Simulation summary

formula; symmetry; case; theory; remark; result
interstitial hydrogen in amorphous indium gallium oxide (In:Ga = 2:1); -; 180-atom sample no. 7, Fermi level at the conduction band minimum, against ½H2; DD-PBE0; "a learned potential made the glass; the activation energy is too high, to judge by measurements"; lowest formation energy plus long-range migration barrier (charge +1) 0.33 eV
clean (111) facet of Cu; -; "reaction RuO4 → RuO4* (between the inhibitors) at a full inhibitor layer of butylphosphonic acid (bound by BuPO3H2 → PC4H10O3* + ½ H2; 5.4 per nm²), less one molecule per cell,, 1.48 nm² cell, gas at 10 Pa"; transition-state theory on rev-vdW-DF2//r2SCAN+rVV10; "not checked against measurements; from a constrained structure, not a true saddle; the adsorbed precursor is ionized, so this holds only at about one per cell; the inhibitors move aside, over an unknown barrier; the reference layer relaxed to a lower form; the top may be a constrained point on the way into the layer; with estimated vibrations"; log10 of the rate constant of the reaction from the adsorbed state in s⁻¹ (250 °C) 3.4
Al3V; I4/mmm; V on Al's site, site of multiplicity 2 and symmetry 4/mmm, D022 structure; r2SCAN + dilute-defect thermodynamics; "not checked against measurements; uses lower magnetic states in which it wasn't relaxed"; "effective (Arrhenius) formation energy at 300 °C (stoichiometric crystal) 1.36 eV; effective (Arrhenius) formation energy at 300 °C (0.2 at.% excess Al) 3.18 eV; effective (Arrhenius) formation energy at 300 °C (0.2 at.% excess V) 0.00 eV"
gaseous SiMe3(SMe); -; name: (methanethiolato)trimethylsilane; ωB97X-D3(BJ); -; "Si-C distance (center to ligand) 1.866 Å; Si-S distance 2.138 Å; smallest C-Si-C angle 109 degrees; largest C-Si-C angle 111 degrees; smallest C-Si-S angle 105 degrees; largest C-Si-S angle 110 degrees"
H⁺ loss from the rearranged gas-phase CH2FCH2⁺ ion to give CH2FCH; -; parent molecule: 2-fluoroethyl radical; ωB97M-V//ωB97X-D3(BJ); "not checked against measurements; a ground state's spin is unsure"; dissociation energy at 0 K 10.50 eV
α-quartz SiO2(0001) slab at a geminal hydroxyl coverage of 9.7 OH/nm²; -; etch step (*O)2SiF(OH) + HCl(g) → (*O)2SiClF + H2O(g) (HCl replacing OH), 1.44 nm² cell; r2SCAN+rVV10; -; length of the new Si-Cl bond in the product 2.02 Å
Be-doped polar orthorhombic Hf0.5Zr0.5O2 (Pca2₁) with Be on 3.12% of cation sites and charge-compensating vacancies on 1.56% of O sites; -; stress-free, one quasi-random Zr16Hf15BeO63 cell, uniform polarization reversal with oxygen crossing the cation planes, through Pbcm; r2SCAN+rVV10; -; "mean travel of the anions relative to the cations 0.779 Å; effective charge of an anion over its travel -1.95 e"
low-density amorphous InGaZnO4 (5.53 g/cm³); -; "In atom (bonded to 5 O; 3.73 Å from the defect) at an O vacancy holding one H (charge -1; as H on metal; the missing O was bonded to 1 In, 1 Ga and 1 Zn; nearest metals Ga at 1.8 Å, Zn at 1.9 Å, In at 2.6 Å, Ga at 2.8 Å and Ga at 3.4 Å)"; DFT (r2SCAN); "such values missed their lab check, which had only other elements; a learned potential made the glass; metals trap two of the electrons, and in HSE06 such forms are almost never as stable as charge +1"; "quadrupole coupling C_Q of ¹¹⁵In 173 MHz; field-gradient asymmetry η 0.59"
polar orthorhombic (Pca21) ZrO2 with Ca on 3.12% of the cation sites and compensating vacancies on 1.56% of the O sites; -; stress-free, one quasi-random Zr31CaO63 cell; DFT (LDA); -; "mean static permittivity (at fixed strain) 24.7; static permittivity along the long axis a (at fixed strain) 21.1; static permittivity along b (at fixed strain) 26.1; static permittivity along the polar axis c (at fixed strain) 26.9"
GaN; -; gadolinium at the gallium position (Gd_Ga), neutral, 1e20 defects/cm³; r2SCAN + T-matrix and Boltzmann transport; this method missed its lab check; "mean phonon-defect scattering rate from the mass change alone (1 THz) 0.079 ns⁻¹; mean phonon-defect scattering rate from the mass change alone (1.5 THz) 0.47 ns⁻¹; mean phonon-defect scattering rate from the mass change alone (2 THz) 2.0 ns⁻¹; mean phonon-defect scattering rate from the mass change alone (3 THz) 28 ns⁻¹; mean phonon-defect scattering rate from the mass change alone (4 THz) 87 ns⁻¹; mean phonon-defect scattering rate from the mass change alone (6 THz) 29 ns⁻¹"
amorphous oxide with a metal composition of In:Ga:Zn = 10:1:1; -; "O atom (of a hydroxyl; neighbours In at 2.29 Å (which has 6 O), In at 2.34 Å (6 O), In at 2.43 Å (6 O); H at 0.974 Å; 0.97 Å from the defect) at interstitial H (charge +1; as a hydroxyl; nearest metals In at 2.6 Å, In at 2.7 Å, In at 2.7 Å, Ga at 2.9 Å and In at 3.0 Å)"; HSE06 ΔSCF on r2SCAN geometries; "a learned potential made the glass; without the cell's charged background, about 0.2 eV higher per unit of positive charge"; core-level O 1s binding-energy shift (relative to its element's mean in the defect-free film) 1.65 eV
a 5-layer stack of BN in Ab Bc Cb Ac Ca stacking; -; sites lettered from the bottom, anions in capitals; optB86b-vdW; not checked against measurements; "lattice constant (fixed at the lone layer's) 2.510 Å; interlayer binding energy (per interface) 25.43 meV/Å²; electrostatic potential step (vacuum above minus below) -4.1 mV; out-of-plane 2D polarization (positive upward) -0.036 pC/m"
CH3NH2 adsorbed on Al-terminated Al3Ti(110); -; -; detailed balance with unit sticking on rev-vdW-DF2; this method missed its lab check on binding energies; "log10 of the desorption rate constant in s⁻¹ (200 °C) 6.3; log10 of the desorption rate constant in s⁻¹ (300 °C) 8.0; log10 of the desorption rate constant in s⁻¹ (400 °C) 9.2"
hydroxylated bixbyite Y2O3(111) (3.1 bridging OH/nm²) after adsorption of 4.1 HF/nm²; -; removal of one surface atom as YF3(g), 1.94 nm² cell; r2SCAN+rVV10; "not checked against measurements; an upper bound"; removal energy (at the easiest site found, with any ligands taken from the surface) 6.54 eV
Y3Pd2; R-3; r2SCAN structure; LAK; a lower, magnetic state may exist; mean Fermi velocity 2.02 ×10⁵ m/s
reaction YCl2(g) + e⁻ → YCl⁺(g) + Cl⁻(g) + e⁻; -; -; ωB97M-V//ωB97X-D3(BJ); not checked against measurements; thermochemical threshold energy at 0 K 7.88 eV